DFT results

crystal	symmetry	case	functional	remark	result	experiment
rhombohedral Sc2TeS	R3m	-	DFT-PBEsol	-	density of states within about 0.2 eV of the Fermi energy 0.217 states/eV per atom; average band velocity magnitude at E_F 2.975 10⁵ m/s	-
YbPdTl	P31m	In substituting for Tl, 1 in 9	DFT-r2SCAN	-	substitution energy E_sub -0.46 eV	-
monoclinic CaSb2O4	C2/m	neutral missing oxygen atom (site 4 of 4), 28-atom cell, from the pure elements	HSE06+D3(BJ)	doubtful: it includes the strain energy of another functional's geometry	formation enthalpy 4.03 eV	-
ZrS2	R-3m	-	DFT (LDA)	-	calculated energy band gap 0.85 eV	ZrS2 (P-3m1): band gap = 1.68 eV (n-type)
Ruddlesden-Popper Sr2TiO4	I4/mmm	(100) surface, 3.9 Å film	DFT-HSE06	-	ionization potential 5.02 eV	-
HfTi2N2	Immm	(010) surface, 6.1 Å film	DFT-HSE06	doubtful: it includes the strain energy of another functional's geometry	E_surf 1.95 J/m²	-
orthorhombic dicalcium germanate	Fddd	indium incorporated on the germanium sublattice, 1 in 4	DFT (LDA)	-	net spin magnetic moment per cell 1 μB; largest local spin magnetic moment μ_spin 0.179 μB	-
Ba6Ni5O15	R32	Ag substituting for Ni (site 2 of 3), 1 in 5	SOGGA11	-	calculated HOMO-LUMO gap 0.000 eV	-
tetragonal In4AlN5	I-4m2	(1 0 0) surface plane, 6.9 Å film	PBEsol+D3(BJ)	doubtful: the cells may differ in a second way, such as a distortion that only some of them made, so their differences needn't come from the stated change	calculated direct band gap 0.621 eV	-
Cr3Si-type Mo3Pt	-	aluminum incorporated on the platinum sublattice, 1 in 8	DFT-r2SCAN	-	density of states within about 0.4 eV of the Fermi energy 0.901 states/eV per atom	-
Ti4IrRh	P4/mmm	(101) surface, 11.6 Å film	SG4	doubtful: it includes the strain energy of another functional's geometry	E_surf 2.66 J/m²	-
trigonal TiMo3S2Se6	P3m1	neutral missing sulfur atom (site 2 of 2), 48-atom cell	DFT-r2SCAN	-	density of states within about 0.4 eV of the Fermi energy 0.164 states/eV per atom	-
TiNi9Sb2	P4/mmm	neutral Ni vacancy (site 3 of 4), 48-atom cell	DFT-r2SCAN	-	average outward relaxation of the first-neighbor shell around the defect -0.008 Å; largest displacement magnitude among host-lattice atoms 0.064 Å	-
rhombohedral Ta3W3Mo	R3m	(11-20) surface plane, 9.0 Å film	DFT-HSE06	-	calculated energy band gap 0.00 eV	-
hexagonal Zr4GaSnN2	P-6m2	neutral missing nitrogen atom, 32-atom cell	HSE12s	-	density of states within about 0.4 eV of the Fermi energy 0.415 states/eV per atom	-
TaMo3Se8	Pm	sheet, 1 layer	DFT (LDA)	-	density of states within about 0.2 eV of the Fermi energy 0.383 states/eV per atom	-
211 MAX phase Ta2AlC	-	manganese incorporated on the aluminum sublattice, 25% Mn	DFT-PBEsol	-	density of states within about 0.4 eV of the Fermi energy 0.377 states/eV per atom	-
Rh8Ni6SnGe	Cmmm	-	MACE-MPA-0 (machine-learned potential)	-	bulk modulus K 211 GPa	-
MnFePdNi	P3m1	(11-20) surface, 7.7 Å film	DFT-HSE06	-	calculated energy band gap 0.00 eV	-
monoclinic Rb4K4Ag4AsP3	Cm	-	DFT-PBEsol	-	heat of formation -0.33 eV atom⁻¹	-
rhombohedral divanadium trioxide	R-3	-	DFT-HSE06	-	magnetic moment 0.80 μB/atom	-
hexagonal ZrTi5	P-62m	-	r²SCAN+rVV10	doubtful: it includes the strain energy of another functional's geometry	heat of formation 0.03 eV atom⁻¹	-
tetragonal MgSc5Pt4	P4/mmm	-	mBEEF	doubtful	density of states within about 0.2 eV of the Fermi energy 0.592 states/eV per atom	-
hexagonal tungsten silicide	-	arsenic incorporated on the tungsten sublattice, 1 in 9	DFT (LDA)	doubtful: it includes the strain energy of another functional's geometry	substitution energy E_sub 4.26 eV	-
tetragonal Al5P4Sb	I-4	(1 0 0) surface plane, 13.3 Å film	DFT-r2SCAN	-	electron affinity χ 4.30 eV	-
tetragonal RhPdBi4	P4/mmm	lead incorporated on the bismuth sublattice, 1 in 16	DFT-r2SCAN	-	density of states within about 0.4 eV of the Fermi energy 0.487 states/eV per atom	-
monoclinic AsSe2	C2/m	2D sheet, 2 layers	vdW-DF2	-	ionization potential 5.28 eV	-
gamma-dinickel orthosilicate	-	chlorine incorporated on the oxygen sublattice, 1 in 16	DFT-r2SCAN	-	length of lattice vector a 8.178 Å; avg. dopant–NN distance 2.116 Å; change in average atomic volume 5.099 %	-
monoclinic La5TlSe3S	Cm	-	PET-MAD-S 1.6 (machine-learned potential)	-	average volume per atom 28.9 Å^3/atom	-
CaHfO3	R-3	(11-20) surface, 11.0 Å film	AM05	doubtful: it includes the strain energy of another functional's geometry	E_surf 1.26 J/m²	-
PdPtSn	P31m	-	DFT-PBEsol	-	density of states within about 0.4 eV of the Fermi energy 0.303 states/eV per atom	-
orthorhombic Ba2Sr3Pd	Immm	(1 0 0) surface plane, 4.4 Å film	r²SCAN+SOC	-	density of states within about 0.2 eV of the Fermi energy 1.479 states/eV per atom	-